Computed values

HSE06 with spin-orbit coupling run on CaAgAs [P-62m, no. 189] finished: Eg,dir − Eg (HSE06+SOC) = 0.01 eV, decrease in the HSE06 bandgap on including SOC = -0.06 eV
DFT-r2SCAN run on Y2ZrN3 [C2/m, no. 12], (10-1) surface plane finished: electron work function = 1.6 eV
DFT-r2SCAN run on LiBeH3 [C2] finished: bulk modulus = 25 GPa
DFT-HSE06 run on Bi2Si3O9 [P63/m] finished: Heyd–Scuseria–Ernzerhof (HSE06) bulk modulus B = 46.4 GPa, shear modulus (HSE06) = 42 GPa, elastic modulus E at the HSE06 level = 97 GPa
DFT-HSE06 run on In2GeSe [I-42d, no. 122] finished: calculated minimum direct band gap = 0.42 eV
DFT (HSE06) run on NiTeO3 [Pnma] finished: energy gap Eg of the HSE06 starting point for one-shot GW = 3.82 eV
r2SCAN+rVV10 run on Bi8S3 [R-3m], (01-15) surface finished: electron work function = 4.1 eV
GW (G0W0@r2SCAN) run on TbRhO3 [Pnma, no. 62] (remark: 4f levels left out) finished: calculated bandgap = 2.1 eV
r2SCAN+U run on Ba4FeNbO8 [Cmmm, no. 65] finished: mean atomic volume = 16 Å^3/atom
HSE06 fit to orders, Monte Carlo run on calcite-type VBO3, transition: Curie finished: Curie temperature TC from exchange parameters fitted to HSE06 energies of magnetic configurations = 27 K; vs lab value: Curie temperature = 32.5 K (calcite type)
r2SCAN+rVV10 run on SiS [Pnma, no. 62] finished: bulk modulus = 30 GPa
r2SCAN+DMFT at 600 K with a fixed double counting, paramagnetic run on Fe5B3 [I4/mcm] finished: calculated paramagnetic-phase band gap from dynamical mean-field theory = 0.0 eV
r2SCAN+rVV10 run on Ca5Ga2Sb6 [Pbam, no. 55] finished: shear modulus = 27.1 GPa, Young's modulus E = 67 GPa; vs lab value: shear modulus = 23.5 GPa (speed of sound)
the RPA on a reaction (on r2SCAN's orbitals) run on LiSbS [P4/nmm] finished: RPA-calculated energy change on liberating solid sulfur = 0.22 eV per S atom
HSE06, without spin-orbit coupling run on LiSiB [F-43m, no. 216] finished: calculated energy gap of the cell's light-absorbing material = 0.68 eV
DFT-r2SCAN run on LiV2N3 [C2/m, no. 12] (remark: the magnetic order is undecided) finished: largest local moment = 0.33 Bohr magnetons, saturation magnetic polarisation Js = 0.10 T, absolute value of the spin polarization at EF = 7 %